At the DFT-HSE06 level, Au2Ag6As [Immm] shows a computed energy gap of 0.0 eV.
At the DFT (LDA) level, cubic TaF₃Cl [Pm3̄m] shows a VRH Poisson's ratio of 0.365.